Q: What does HSE give for TaNbNi4 [P-3m1]?
A: The energy of formation is -0.05 eV per atom.

Task: estimate the vdW-DF3-opt2 result for As₂CaCu₂ [P4/nmm, #129].
Answer: energy of formation -0.50 eV per atom